Relaxed structures from a DFT study of Mo((CH3)3CN)2Cl2 adsorbed on Mo(110) precovered with 6.8 Cl per nm²

They can include metastable forms and reference structures, such as a clean host or a free molecule. Learned potentials proposed many of the starting structures, and made any amorphous part.

A slab (C8Cl14H18Mo101N2), relaxed in rev-vdW-DF2 with the first 50 atoms held:
143
Lattice="13.6343 0 0 -4.5448 12.8545 0 0 0 27.5" pbc="T T F"
Mo 0 0 6
Mo 2.727 0 6
Mo 5.454 0 6
Mo 8.181 0 6
Mo 10.907 0 6
Mo -0.909 2.571 6
Mo 1.818 2.571 6
Mo 4.545 2.571 6
Mo 7.272 2.571 6
Mo 9.998 2.571 6
Mo -1.818 5.142 6
Mo 0.909 5.142 6
Mo 3.636 5.142 6
Mo 6.363 5.142 6
Mo 9.089 5.142 6
Mo -2.727 7.713 6
Mo 0 7.713 6
Mo 2.727 7.713 6
Mo 5.454 7.713 6
Mo 8.181 7.713 6
Mo -3.636 10.284 6
Mo -0.909 10.284 6
Mo 1.818 10.284 6
Mo 4.545 10.284 6
Mo 7.272 10.284 6
Mo 0.909 1.286 8.226
Mo 3.636 1.286 8.226
Mo 6.363 1.286 8.226
Mo 9.089 1.286 8.226
Mo 11.816 1.286 8.226
Mo 0 3.856 8.226
Mo 2.727 3.856 8.226
Mo 5.454 3.856 8.226
Mo 8.181 3.856 8.226
Mo 10.907 3.856 8.226
Mo -0.909 6.427 8.226
Mo 1.818 6.427 8.226
Mo 4.545 6.427 8.226
Mo 7.272 6.427 8.226
Mo 9.999 6.427 8.226
Mo -1.818 8.998 8.226
Mo 0.909 8.998 8.226
Mo 3.636 8.998 8.226
Mo 6.363 8.998 8.226
Mo 9.089 8.998 8.226
Mo -2.727 11.569 8.226
Mo 0 11.569 8.226
Mo 2.727 11.569 8.226
Mo 5.454 11.569 8.226
Mo 8.181 11.569 8.226
Mo 4.532 2.548 10.44
Mo 7.306 2.538 10.434
Mo -0.904 2.572 10.436
Mo 1.823 2.567 10.408
Mo 3.65 5.145 10.441
Mo 6.345 5.132 10.427
Mo 9.078 5.133 10.432
Mo -2.718 7.705 10.41
Mo 8.173 7.725 10.413
Mo -3.625 10.308 10.439
Mo -0.903 10.281 10.446
Mo 1.814 10.307 10.421
Mo 7.256 10.279 10.443
Mo 9.085 12.844 10.433
Mo 8.147 0.016 10.455
Mo 10.887 0.024 10.472
Mo 10.012 2.589 10.462
Mo 0.904 5.162 10.475
Mo 11.803 5.154 10.489
Mo -0.015 7.721 10.468
Mo 2.743 7.699 10.486
Mo 5.467 7.701 10.494
Mo 4.533 10.29 10.497
Mo 0.922 12.834 10.458
Mo -1.815 12.853 10.514
Mo 0.038 3.816 12.523
Mo 5.54 3.848 12.528
Mo 8.204 3.866 12.538
Mo 9.033 8.961 12.504
Mo 5.391 11.657 12.526
Mo 0.853 1.306 12.641
Mo 3.629 1.349 12.605
Mo 11.829 1.337 12.581
Mo 2.755 3.861 12.635
Mo 10.961 3.87 12.637
Mo 1.832 6.405 12.576
Mo 9.998 6.436 12.614
Mo 7.259 6.504 12.603
Mo -1.923 8.974 12.6
Mo 0.929 9.021 12.59
Mo 3.564 9.044 12.561
Mo -2.742 11.523 12.602
Mo 0.137 11.518 12.646
Mo 8.161 11.552 12.627
Mo 6.406 1.255 12.658
Mo -0.928 6.448 12.815
Mo 4.584 6.396 12.79
Mo 6.376 9.043 12.819
Mo 9.136 1.35 12.893
Mo 2.758 11.53 13.009
Cl 4.835 0.422 14.549
Cl 9.444 4.768 14.471
Cl 6.081 5.249 14.524
Cl 0.648 7.454 14.514
Cl -1.424 10.572 14.507
Cl -4.001 12.401 14.533
Cl 2.254 2.26 14.562
Cl -0.89 4.576 14.644
Cl 2.948 5.421 14.596
Cl -2.437 7.451 14.607
Cl 7.924 8.062 14.592
Cl 4.638 8.226 14.594
Cl 6.559 10.941 14.554
H 11.972 2.129 14.671
Mo 7.613 0.79 14.929
N 9.435 1.371 14.91
N 2.887 11.702 15.028
H 11.934 0.361 15.129
C 11.799 1.385 15.486
H 2.257 9.06 15.515
H 0.808 10.102 15.554
C 10.394 1.542 16.038
C 1.714 9.811 16.096
H 12.583 1.596 16.231
Cl 6.727 2.466 16.31
H 10.75 3.702 16.259
H 4.662 10.214 16.274
C 2.613 11.008 16.34
H 5.657 12.306 16.587
C 10.257 2.882 16.786
H 9.205 3.139 16.96
C 3.903 10.485 17.014
H 0.899 12.235 16.977
C 10.155 0.433 17.064
H 1.417 9.358 17.056
C 1.899 11.947 17.33
H 7.016 0.009 17.537
H 9.174 0.561 17.547
H 3.662 9.581 17.593
H 4.328 11.214 17.708
H 10.752 2.779 17.765
H 10.924 0.477 17.852
H 1.781 11.418 18.288

A slab (C8Cl14H18Mo101N2), relaxed in rev-vdW-DF2 with the first 50 atoms held:
143
Lattice="13.6343 0 0 -4.5448 12.8545 0 0 0 27.5" pbc="T T F"
Mo 0 0 6
Mo 2.727 0 6
Mo 5.454 0 6
Mo 8.181 0 6
Mo 10.907 0 6
Mo -0.909 2.571 6
Mo 1.818 2.571 6
Mo 4.545 2.571 6
Mo 7.272 2.571 6
Mo 9.998 2.571 6
Mo -1.818 5.142 6
Mo 0.909 5.142 6
Mo 3.636 5.142 6
Mo 6.363 5.142 6
Mo 9.089 5.142 6
Mo -2.727 7.713 6
Mo 0 7.713 6
Mo 2.727 7.713 6
Mo 5.454 7.713 6
Mo 8.181 7.713 6
Mo -3.636 10.284 6
Mo -0.909 10.284 6
Mo 1.818 10.284 6
Mo 4.545 10.284 6
Mo 7.272 10.284 6
Mo 0.909 1.286 8.226
Mo 3.636 1.286 8.226
Mo 6.363 1.286 8.226
Mo 9.089 1.286 8.226
Mo 11.816 1.286 8.226
Mo 0 3.856 8.226
Mo 2.727 3.856 8.226
Mo 5.454 3.856 8.226
Mo 8.181 3.856 8.226
Mo 10.907 3.856 8.226
Mo -0.909 6.427 8.226
Mo 1.818 6.427 8.226
Mo 4.545 6.427 8.226
Mo 7.272 6.427 8.226
Mo 9.999 6.427 8.226
Mo -1.818 8.998 8.226
Mo 0.909 8.998 8.226
Mo 3.636 8.998 8.226
Mo 6.363 8.998 8.226
Mo 9.089 8.998 8.226
Mo -2.727 11.569 8.226
Mo 0 11.569 8.226
Mo 2.727 11.569 8.226
Mo 5.454 11.569 8.226
Mo 8.181 11.569 8.226
Mo 0.011 0.015 10.447
Mo 8.195 0.027 10.43
Mo 10.912 0.001 10.396
Mo -0.89 2.589 10.409
Mo 3.625 5.131 10.436
Mo 6.374 5.11 10.416
Mo 11.809 5.15 10.442
Mo 0.88 5.162 10.4
Mo 0.012 7.733 10.436
Mo 4.548 10.289 10.383
Mo 5.441 0.002 10.471
Mo 4.547 2.544 10.475
Mo 1.81 2.572 10.482
Mo 7.266 2.576 10.482
Mo 9.975 2.572 10.476
Mo 9.07 5.141 10.468
Mo 2.699 7.714 10.466
Mo 5.461 7.71 10.45
Mo 8.208 7.714 10.489
Mo 10.897 7.736 10.456
Mo -3.624 10.28 10.454
Mo -0.869 10.282 10.473
Mo 1.812 10.271 10.514
Mo 7.279 10.261 10.478
Mo -1.788 12.841 10.504
Mo 10.936 3.817 12.484
Mo 2.58 3.991 12.548
Mo -0.887 6.418 12.544
Mo 4.551 6.392 12.509
Mo 8.184 11.571 12.524
Mo 9.118 1.223 12.593
Mo 0.83 1.317 12.571
Mo 11.807 1.268 12.621
Mo 5.41 3.863 12.61
Mo 7.218 6.374 12.618
Mo 10.048 6.413 12.645
Mo 1.87 6.519 12.642
Mo -1.835 8.982 12.574
Mo 6.321 8.966 12.572
Mo 5.431 11.536 12.609
Mo -2.641 11.561 12.577
Mo 2.752 11.552 12.57
Mo 6.374 1.227 12.662
Mo 0.041 3.944 12.746
Mo 3.639 8.971 12.691
Mo 3.655 1.271 12.783
Mo 8.133 3.877 12.786
Mo 9.147 9.091 12.834
Mo 0.851 8.964 12.853
Mo 0.124 11.46 12.965
N 2.459 8.088 14.295
Cl 10.481 0.291 14.523
Cl 1.972 0.396 14.489
Cl -0.486 2.209 14.544
Cl 3.737 3.247 14.539
Cl 9.884 4.642 14.536
Cl 7.5 7.945 14.521
Cl 5.029 0.44 14.649
Cl 7.876 2.002 14.561
Cl 6.72 4.825 14.623
H 4.176 5.893 14.551
Cl 10.579 7.996 14.581
Cl 5.148 9.967 14.604
Cl -0.676 5.338 14.734
N 0.385 10.207 14.689
Mo 2.361 10.166 14.693
Cl 8.696 10.823 14.782
H -2.243 10.445 14.929
H 5.063 7.459 14.963
H 1.958 5.469 15.149
C 4.314 6.731 15.282
H -0.514 7.913 15.453
C 2.955 7.351 15.567
C -1.79 10.604 15.917
C 2.045 6.197 15.973
C -0.385 10.025 16.006
H -1.77 11.68 16.113
Cl 3.086 11.914 16.118
H 4.706 6.22 16.176
H 1.041 6.511 16.253
C -0.434 8.532 16.354
H 3.957 9.018 16.634
H -2.449 10.138 16.664
H 2.496 5.668 16.827
C 3.138 8.297 16.767
H 0.461 8.229 16.903
H -1.297 8.317 17.001
H 2.221 8.838 17.032
H 0.335 11.851 16.997
C 0.264 10.773 17.187
H 1.263 10.415 17.456
H 3.399 7.692 17.651
H -0.388 10.621 18.063

A slab (C8Cl14H18Mo101N2), relaxed in rev-vdW-DF2 with the first 50 atoms held:
143
Lattice="13.6343 0 0 -4.5448 12.8545 0 0 0 27.5" pbc="T T F"
Mo 0 0 6
Mo 2.727 0 6
Mo 5.454 0 6
Mo 8.181 0 6
Mo 10.907 0 6
Mo -0.909 2.571 6
Mo 1.818 2.571 6
Mo 4.545 2.571 6
Mo 7.272 2.571 6
Mo 9.998 2.571 6
Mo -1.818 5.142 6
Mo 0.909 5.142 6
Mo 3.636 5.142 6
Mo 6.363 5.142 6
Mo 9.089 5.142 6
Mo -2.727 7.713 6
Mo 0 7.713 6
Mo 2.727 7.713 6
Mo 5.454 7.713 6
Mo 8.181 7.713 6
Mo -3.636 10.284 6
Mo -0.909 10.284 6
Mo 1.818 10.284 6
Mo 4.545 10.284 6
Mo 7.272 10.284 6
Mo 0.909 1.286 8.226
Mo 3.636 1.286 8.226
Mo 6.363 1.286 8.226
Mo 9.089 1.286 8.226
Mo 11.816 1.286 8.226
Mo 0 3.856 8.226
Mo 2.727 3.856 8.226
Mo 5.454 3.856 8.226
Mo 8.181 3.856 8.226
Mo 10.907 3.856 8.226
Mo -0.909 6.427 8.226
Mo 1.818 6.427 8.226
Mo 4.545 6.427 8.226
Mo 7.272 6.427 8.226
Mo 9.999 6.427 8.226
Mo -1.818 8.998 8.226
Mo 0.909 8.998 8.226
Mo 3.636 8.998 8.226
Mo 6.363 8.998 8.226
Mo 9.089 8.998 8.226
Mo -2.727 11.569 8.226
Mo 0 11.569 8.226
Mo 2.727 11.569 8.226
Mo 5.454 11.569 8.226
Mo 8.181 11.569 8.226
Mo 8.163 0.007 10.444
Mo 10.004 2.566 10.413
Mo 12.729 2.553 10.423
Mo 0.913 5.143 10.404
Mo 11.799 5.143 10.422
Mo -0.01 7.732 10.423
Mo 2.749 7.71 10.419
Mo 5.452 7.704 10.422
Mo 1.833 10.276 10.41
Mo 7.256 10.298 10.413
Mo 0.937 12.822 10.436
Mo 0.012 0.008 10.45
Mo 2.72 0.017 10.51
Mo 10.873 -0.001 10.45
Mo 1.817 2.569 10.519
Mo 4.515 2.586 10.509
Mo 7.313 2.559 10.455
Mo 3.635 5.113 10.456
Mo 6.353 5.126 10.462
Mo 9.102 5.16 10.453
Mo -2.718 7.711 10.512
Mo 8.185 7.717 10.455
Mo -3.623 10.3 10.485
Mo -0.901 10.282 10.463
Mo 4.524 10.287 10.499
Mo 11.825 1.356 12.532
Mo 10.877 3.925 12.533
Mo 1.797 6.361 12.485
Mo 9.02 9.048 12.527
Mo 5.413 11.618 12.544
Mo 6.403 1.203 12.583
Mo 8.234 3.796 12.575
Mo 0.055 3.901 12.586
Mo 5.521 3.855 12.624
Mo -0.983 6.399 12.618
Mo 4.566 6.399 12.637
Mo 7.259 6.461 12.56
Mo 0.954 8.895 12.553
Mo 3.558 8.944 12.58
Mo 0.055 11.47 12.556
Mo -2.724 11.579 12.617
Mo 3.72 1.262 12.657
Mo 6.396 8.964 12.654
Mo 8.159 11.594 12.651
Mo 0.894 1.302 12.752
Mo 9.904 6.416 12.816
Mo -1.811 9.015 12.776
Mo 9.197 1.306 12.902
Mo 2.748 3.909 12.868
Mo 2.697 11.447 12.911
Cl -0.657 2.351 14.479
Cl -0.322 7.92 14.486
Cl 4.84 8.084 14.52
Cl 6.617 10.775 14.527
Cl 2.442 2.084 14.616
Cl 6.942 3.131 14.648
Cl 4.381 4.826 14.619
Cl 1.269 5.063 14.592
Cl 11.371 5.4 14.566
Cl 10.118 8.498 14.621
Cl -1.294 10.901 14.579
Cl -4.077 12.232 14.633
Mo 7.495 0.464 14.776
Cl 8.139 6.104 14.782
Cl 5.04 0.723 14.935
N 9.271 1.223 14.921
N 2.784 11.388 14.935
H 2.434 8.72 15.253
H 11.098 3.228 15.741
H 0.919 9.439 15.846
H 11.73 0.679 15.882
H 9.405 3.717 15.991
C 1.981 9.303 16.065
C 2.627 10.67 16.238
C 9.783 1.588 16.27
C 10.207 3.051 16.342
H 4.674 9.908 16.298
C 10.955 0.673 16.654
H 0.667 11.5 16.75
H 6.083 12.489 16.784
C 3.995 10.504 16.916
H 2.066 8.72 16.996
H 7.832 2.128 17.141
H 4.474 11.47 17.106
C 1.677 11.45 17.178
H 8.253 0.381 17.287
C 8.65 1.406 17.298
H 10.446 3.316 17.384
H 2.003 12.476 17.392
H 11.403 1.017 17.599
H 3.865 9.992 17.882
H 1.617 10.92 18.141
H 9.038 1.569 18.316

A slab (C8Cl14H18Mo101N2), relaxed in rev-vdW-DF2 with the first 50 atoms held:
143
Lattice="13.6343 0 0 -4.5448 12.8545 0 0 0 27.5" pbc="T T F"
Mo 0 0 6
Mo 2.727 0 6
Mo 5.454 0 6
Mo 8.181 0 6
Mo 10.907 0 6
Mo -0.909 2.571 6
Mo 1.818 2.571 6
Mo 4.545 2.571 6
Mo 7.272 2.571 6
Mo 9.998 2.571 6
Mo -1.818 5.142 6
Mo 0.909 5.142 6
Mo 3.636 5.142 6
Mo 6.363 5.142 6
Mo 9.089 5.142 6
Mo -2.727 7.713 6
Mo 0 7.713 6
Mo 2.727 7.713 6
Mo 5.454 7.713 6
Mo 8.181 7.713 6
Mo -3.636 10.284 6
Mo -0.909 10.284 6
Mo 1.818 10.284 6
Mo 4.545 10.284 6
Mo 7.272 10.284 6
Mo 0.909 1.286 8.226
Mo 3.636 1.286 8.226
Mo 6.363 1.286 8.226
Mo 9.089 1.286 8.226
Mo 11.816 1.286 8.226
Mo 0 3.856 8.226
Mo 2.727 3.856 8.226
Mo 5.454 3.856 8.226
Mo 8.181 3.856 8.226
Mo 10.907 3.856 8.226
Mo -0.909 6.427 8.226
Mo 1.818 6.427 8.226
Mo 4.545 6.427 8.226
Mo 7.272 6.427 8.226
Mo 9.999 6.427 8.226
Mo -1.818 8.998 8.226
Mo 0.909 8.998 8.226
Mo 3.636 8.998 8.226
Mo 6.363 8.998 8.226
Mo 9.089 8.998 8.226
Mo -2.727 11.569 8.226
Mo 0 11.569 8.226
Mo 2.727 11.569 8.226
Mo 5.454 11.569 8.226
Mo 8.181 11.569 8.226
Mo -0.003 0.008 10.435
Mo 7.33 2.535 10.424
Mo -0.898 2.572 10.438
Mo 10.01 2.557 10.414
Mo 9.071 5.147 10.449
Mo 11.813 5.124 10.421
Mo 0 7.711 10.43
Mo 8.145 7.734 10.45
Mo 10.897 7.687 10.447
Mo -0.914 10.267 10.442
Mo 1.818 10.291 10.433
Mo 7.239 10.308 10.403
Mo 0.929 12.823 10.429
Mo 8.154 0 10.451
Mo 10.894 0.021 10.472
Mo 1.805 2.594 10.465
Mo 4.538 2.57 10.468
Mo 0.91 5.147 10.483
Mo 6.38 5.129 10.453
Mo 3.634 5.162 10.472
Mo 2.724 7.714 10.481
Mo 5.464 7.705 10.477
Mo -3.64 10.298 10.462
Mo 4.53 10.302 10.466
Mo -1.812 12.853 10.498
Mo 5.54 3.773 12.524
Mo 10.952 3.894 12.514
Mo 0.85 9.005 12.547
Mo 9.004 9.074 12.524
Mo 5.402 11.627 12.527
Mo 0.849 1.321 12.625
Mo 3.672 1.28 12.576
Mo 11.843 1.375 12.62
Mo 8.216 3.832 12.574
Mo -0.892 6.392 12.626
Mo 4.586 6.37 12.602
Mo 9.937 6.515 12.61
Mo -1.89 8.952 12.606
Mo 3.597 8.98 12.608
Mo 0.107 11.533 12.637
Mo -2.727 11.554 12.603
Mo 8.165 11.576 12.636
Mo 6.425 1.202 12.652
Mo 0.057 3.881 12.722
Mo 2.723 3.94 12.709
Mo 1.825 6.453 12.714
Mo 6.389 9.014 12.714
Mo 7.285 6.421 12.766
Mo 9.138 1.354 12.864
Mo 2.773 11.461 12.942
Cl 11.191 5.445 14.432
Cl 2.375 2.116 14.472
Cl 0.306 7.414 14.525
Cl 3.426 7.419 14.539
Cl -1.376 10.589 14.495
Cl 6.591 10.903 14.53
Cl 4.891 0.359 14.565
H 11.853 2.397 14.569
Cl 4.43 4.496 14.567
Cl 10.037 8.324 14.592
Cl -4.015 12.378 14.552
Cl 7.854 4.906 14.705
H 11.9 0.558 14.843
Cl 6.643 7.734 14.793
Mo 7.593 0.693 14.903
N 9.408 1.289 14.883
N 2.907 11.608 14.949
Cl 0.245 4.143 15.097
H 1.73 9.285 15.238
C 11.765 1.554 15.301
H 4.393 9.524 15.719
H 10.019 3.735 15.782
C 10.391 1.596 15.946
H 12.596 1.715 16.002
C 1.607 9.888 16.139
H 0.647 10.415 16.08
C 2.761 10.873 16.249
Cl 6.72 2.252 16.411
C 10.12 2.974 16.56
C 4.062 10.128 16.57
H 6.01 12.403 16.693
H 4.864 10.828 16.828
H 1.586 9.218 17.013
C 10.369 0.559 17.075
H 9.194 2.965 17.148
H 10.959 3.253 17.218
H 1.461 12.335 17.246
H 3.903 9.458 17.429
C 2.421 11.826 17.408
H 9.412 0.583 17.611
H 3.194 12.583 17.583
H 11.159 0.804 17.802
H 2.336 11.233 18.332

A slab (C8Cl14H18Mo101N2), relaxed in rev-vdW-DF2 with the first 50 atoms held:
143
Lattice="13.6343 0 0 -4.5448 12.8545 0 0 0 27.5" pbc="T T F"
Mo 0 0 6
Mo 2.727 0 6
Mo 5.454 0 6
Mo 8.181 0 6
Mo 10.907 0 6
Mo -0.909 2.571 6
Mo 1.818 2.571 6
Mo 4.545 2.571 6
Mo 7.272 2.571 6
Mo 9.998 2.571 6
Mo -1.818 5.142 6
Mo 0.909 5.142 6
Mo 3.636 5.142 6
Mo 6.363 5.142 6
Mo 9.089 5.142 6
Mo -2.727 7.713 6
Mo 0 7.713 6
Mo 2.727 7.713 6
Mo 5.454 7.713 6
Mo 8.181 7.713 6
Mo -3.636 10.284 6
Mo -0.909 10.284 6
Mo 1.818 10.284 6
Mo 4.545 10.284 6
Mo 7.272 10.284 6
Mo 0.909 1.286 8.226
Mo 3.636 1.286 8.226
Mo 6.363 1.286 8.226
Mo 9.089 1.286 8.226
Mo 11.816 1.286 8.226
Mo 0 3.856 8.226
Mo 2.727 3.856 8.226
Mo 5.454 3.856 8.226
Mo 8.181 3.856 8.226
Mo 10.907 3.856 8.226
Mo -0.909 6.427 8.226
Mo 1.818 6.427 8.226
Mo 4.545 6.427 8.226
Mo 7.272 6.427 8.226
Mo 9.999 6.427 8.226
Mo -1.818 8.998 8.226
Mo 0.909 8.998 8.226
Mo 3.636 8.998 8.226
Mo 6.363 8.998 8.226
Mo 9.089 8.998 8.226
Mo -2.727 11.569 8.226
Mo 0 11.569 8.226
Mo 2.727 11.569 8.226
Mo 5.454 11.569 8.226
Mo 8.181 11.569 8.226
Mo 5.423 0.012 10.421
Mo 7.264 2.576 10.447
Mo 0.911 5.141 10.442
Mo 6.384 5.127 10.418
Mo -2.733 7.734 10.431
Mo 0.016 7.692 10.447
Mo 2.731 7.711 10.446
Mo 8.172 7.705 10.443
Mo -3.624 10.274 10.431
Mo 4.531 10.295 10.438
Mo 6.376 12.842 10.422
Mo 0.005 0.001 10.464
Mo 2.733 0.003 10.47
Mo 1.826 2.565 10.477
Mo 4.555 2.567 10.457
Mo 9.999 2.578 10.499
Mo 12.719 2.575 10.469
Mo -1.809 5.128 10.488
Mo 9.091 5.145 10.455
Mo 3.631 5.15 10.468
Mo 5.443 7.716 10.463
Mo -0.916 10.285 10.467
Mo 1.82 10.281 10.467
Mo 7.27 10.278 10.457
Mo 3.643 12.852 10.463
Mo 2.688 11.618 12.535
Mo 8.196 11.552 12.539
Mo 9.136 1.246 12.578
Mo 0.903 1.299 12.566
Mo 6.375 1.293 12.599
Mo 2.687 3.876 12.579
Mo 5.436 3.874 12.609
Mo 4.601 6.395 12.56
Mo 7.244 6.439 12.612
Mo 10.016 6.39 12.567
Mo -0.941 6.478 12.579
Mo -1.802 8.937 12.566
Mo 0.921 9.018 12.612
Mo 6.339 9.033 12.554
Mo -2.751 11.548 12.65
Mo 0.014 11.566 12.641
Mo 3.752 1.243 12.722
Mo 11.757 1.248 12.69
Mo 0.093 3.841 12.681
Mo 10.913 3.846 12.651
Mo 8.076 3.88 12.702
Mo 1.816 6.467 12.691
Mo 3.637 8.999 12.698
Mo 9.088 8.972 12.685
Mo 5.463 11.565 12.696
Cl 9.566 4.91 14.543
Cl 2.057 0.412 14.569
Cl 7.817 2.015 14.554
Cl 12.246 2.869 14.579
Cl 3.997 3.144 14.569
Cl 0.246 5.74 14.604
Cl 3.456 7.229 14.582
Cl 7.494 8.104 14.55
Cl -3.007 9.801 14.558
Cl 3.858 10.813 14.557
Cl 7.106 12.29 14.625
Cl 0.414 10.243 14.739
H 10.684 6.983 16.045
Cl 6.475 5.2 16.358
H 5.811 9.451 16.394
H 8.335 9.675 16.805
H 11.144 4.653 17.017
C 10.917 7.411 17.03
H -1.641 7.643 17.057
H 10.357 8.348 17.145
C 5.632 9.736 17.44
H 5.511 10.829 17.489
H 4.7 9.26 17.775
C 8.113 9.958 17.843
H 8.013 11.053 17.888
C 11.362 5.119 17.989
H -1.194 5.331 18.04
N 9.158 6.086 18.094
Mo 7.423 6.2 18.214
C 10.565 6.426 18.153
N 6.898 7.858 18.244
C 6.813 9.298 18.325
H 8.958 9.661 18.481
H 11.102 4.407 18.784
C 10.847 7.052 19.53
H -1.717 7.285 19.621
H 10.273 7.981 19.656
C 6.543 9.656 19.797
H 6.426 10.745 19.897
H 5.624 9.168 20.15
Cl 6.878 5.339 20.271
H 10.566 6.357 20.334
H 7.378 9.329 20.433

A slab (C8Cl14H18Mo101N2), relaxed in rev-vdW-DF2 with the first 50 atoms held:
143
Lattice="13.6343 0 0 -4.5448 12.8545 0 0 0 27.5" pbc="T T F"
Mo 0 0 6
Mo 2.727 0 6
Mo 5.454 0 6
Mo 8.181 0 6
Mo 10.907 0 6
Mo -0.909 2.571 6
Mo 1.818 2.571 6
Mo 4.545 2.571 6
Mo 7.272 2.571 6
Mo 9.998 2.571 6
Mo -1.818 5.142 6
Mo 0.909 5.142 6
Mo 3.636 5.142 6
Mo 6.363 5.142 6
Mo 9.089 5.142 6
Mo -2.727 7.713 6
Mo 0 7.713 6
Mo 2.727 7.713 6
Mo 5.454 7.713 6
Mo 8.181 7.713 6
Mo -3.636 10.284 6
Mo -0.909 10.284 6
Mo 1.818 10.284 6
Mo 4.545 10.284 6
Mo 7.272 10.284 6
Mo 0.909 1.286 8.226
Mo 3.636 1.286 8.226
Mo 6.363 1.286 8.226
Mo 9.089 1.286 8.226
Mo 11.816 1.286 8.226
Mo 0 3.856 8.226
Mo 2.727 3.856 8.226
Mo 5.454 3.856 8.226
Mo 8.181 3.856 8.226
Mo 10.907 3.856 8.226
Mo -0.909 6.427 8.226
Mo 1.818 6.427 8.226
Mo 4.545 6.427 8.226
Mo 7.272 6.427 8.226
Mo 9.999 6.427 8.226
Mo -1.818 8.998 8.226
Mo 0.909 8.998 8.226
Mo 3.636 8.998 8.226
Mo 6.363 8.998 8.226
Mo 9.089 8.998 8.226
Mo -2.727 11.569 8.226
Mo 0 11.569 8.226
Mo 2.727 11.569 8.226
Mo 5.454 11.569 8.226
Mo 8.181 11.569 8.226
Mo 0 0.007 10.436
Mo 7.325 2.54 10.42
Mo 10.01 2.557 10.416
Mo 12.727 2.558 10.406
Mo 0.911 5.137 10.412
Mo 11.795 5.142 10.409
Mo -0.004 7.72 10.419
Mo 2.749 7.721 10.433
Mo 1.819 10.292 10.425
Mo 7.245 10.298 10.392
Mo 8.152 0.007 10.455
Mo 10.891 0.016 10.478
Mo 1.821 2.586 10.455
Mo 4.53 2.58 10.486
Mo 9.091 5.138 10.455
Mo 3.625 5.155 10.498
Mo 6.351 5.15 10.483
Mo -2.72 7.693 10.496
Mo 5.445 7.707 10.47
Mo 8.179 7.7 10.483
Mo -3.628 10.282 10.481
Mo -0.915 10.261 10.473
Mo 4.529 10.313 10.457
Mo 0.923 12.82 10.451
Mo -1.813 12.851 10.505
Mo 5.547 3.797 12.539
Mo 0.073 3.884 12.5
Mo 10.978 3.89 12.5
Mo 0.863 8.974 12.53
Mo 9.017 9.037 12.532
Mo 5.395 11.611 12.532
Mo 6.432 1.236 12.643
Mo 3.656 1.292 12.59
Mo 0.866 1.352 12.636
Mo 11.863 1.371 12.594
Mo 8.221 3.84 12.573
Mo 1.837 6.36 12.601
Mo 7.272 6.431 12.598
Mo -0.941 6.462 12.606
Mo 3.549 8.984 12.565
Mo 8.138 11.543 12.632
Mo -2.759 11.569 12.585
Mo 6.367 9.03 12.654
Mo 0.101 11.515 12.656
Mo 4.535 6.405 12.789
Mo 9.984 6.433 12.832
Mo -1.856 8.964 12.801
Mo 9.155 1.369 12.861
Mo 2.765 3.863 12.857
Mo 2.75 11.486 12.945
Cl 11.485 5.276 14.532
Cl 3.082 7.511 14.53
Cl -1.49 10.792 14.55
Cl 6.573 10.811 14.539
Cl -4.101 12.373 14.527
Cl 4.929 0.417 14.555
Cl 2.335 2.024 14.599
H 11.871 2.542 14.602
Cl 4.516 4.55 14.63
Cl 1.162 4.851 14.582
Cl 8.319 5.268 14.575
Cl 6.205 7.494 14.603
Cl -0.337 7.932 14.553
Cl 9.969 8.279 14.661
H 11.976 0.708 14.785
Mo 7.625 0.744 14.889
N 9.455 1.309 14.879
N 2.89 11.655 14.947
C 11.809 1.677 15.299
H 1.61 9.344 15.376
H 4.273 9.525 15.777
C 10.435 1.611 15.949
H 9.931 3.733 15.918
H 12.636 1.802 16.014
H 0.582 10.601 16.093
C 1.514 10.035 16.214
Cl 6.773 2.431 16.285
C 2.714 10.971 16.266
C 10.106 2.937 16.647
C 3.985 10.182 16.607
H 6.184 12.39 16.577
H 4.823 10.856 16.818
C 10.482 0.509 17.017
H 1.447 9.451 17.146
H 1.464 12.497 17.235
H 9.208 2.843 17.268
H 10.952 3.229 17.289
C 2.428 11.989 17.385
H 3.809 9.56 17.498
H 3.21 12.753 17.484
H 9.528 0.436 17.553
H 11.257 0.759 17.758
H 2.38 11.456 18.348
